Computed values

Calculations on the (100) surface of Nb3MoCN2 [Immm] (6.5 Å film) with r²SCAN yield a density of states within about 0.2 eV of the Fermi energy of 0.483 states/eV per atom.

With HSE, we obtain for the (101) surface of Y8Al [I4/mmm] (8.7 Å film) a density of states within about 0.2 eV of the Fermi energy of 1.031 states/eV per atom.

Calculations on Mg4AgGa5(101) surface [P4/mmm] (11.9 Å thin film) with r²SCAN yield a density of states within about 0.2 eV of the Fermi energy of 0.301 states/eV per atom.

With GGA-PBEsol, we obtain for InAuCuBi [P3m1] a density of states within about 0.2 eV of the Fermi energy of 0.334 states/eV per atom and a mean Fermi velocity ⟨v_F⟩ of 10.36 10⁵ m/s.

Calculations on CoPd4Al5 [P4/mmm] with optPBE-vdW yield a density of states within about 0.2 eV of the Fermi energy of 0.357 states/eV per atom, a near-E_F spin polarization of 0.84 % and a maximum local spin moment of 0.506 μ_B.

With HSE, we obtain for Pd2PtGe2(010) surface [Cmc21] (20.4 Å thin film) a density of states within about 0.2 eV of the Fermi energy of 0.215 states/eV per atom.

With HSE, we obtain for WHg2TlF6(010) surface [Immm] (7.8 Å thin film) a density of states within about 0.2 eV of the Fermi energy of 0.557 states/eV per atom.

With r²SCAN, we obtain for MgAgBi(110) surface [F-43m] (21.1 Å thin film) a density of states within about 0.2 eV of the Fermi energy of 0.148 states/eV per atom.